DFT results

## K2Na2ZnAs2 (R-3m, no. 166)
r2SCAN results
E_form: -0.55 eV/atom

## BaZn2Al2 (I4/mmm)
r2SCAN+rVV10 results
E_form: -0.28 eV/atom

## Lu2Te3 (R-3m)
HSE06+D3 results
E_form: -1.48 eV/atom

## Mn2BrCl3 (P-3m1)
PBE results
E_form: -0.98 eV/atom

## La2NiH6 (P2_1/m, no. 11)
r2SCAN results
E_form: -0.58 eV/atom

## K3OCl (R-3c, no. 167)
PBE results
E_form: -1.40 eV/atom

## Ca2AlCrO5 (Ima2, no. 46)
r2SCAN+U results
E_form: -3.11 eV/atom

## RbCoO2 (Pna2_1, no. 33)
r2SCAN+U results
E_form: -1.39 eV/atom

## MnAu (P4/nmm, no. 129)
r2SCAN results
E_form: -0.30 eV/atom

## Fr2CsTe2 (R-3m, no. 166)
r2SCAN+rVV10 results
E_form: -1.12 eV/atom

## RuIrZn2 (Fm-3m)
r2SCAN results
E_form: -0.03 eV/atom

## MnGeF7 (P2_1, no. 4)
r2SCAN+U+rVV10 results
E_form: -2.62 eV/atom

## Li2ZnSiSe4 (Pc, no. 7)
HSEsol results
E_form: -0.98 eV/atom

## SrSiF6 (R-3m, no. 166)
PBE0 results
E_form: -3.68 eV/atom

## AgSrF4 (I4/mcm, no. 140)
PBE results
E_form: -2.55 eV/atom

## ScAuGa (P-62m, no. 189)
r2SCAN results
E_form: -0.80 eV/atom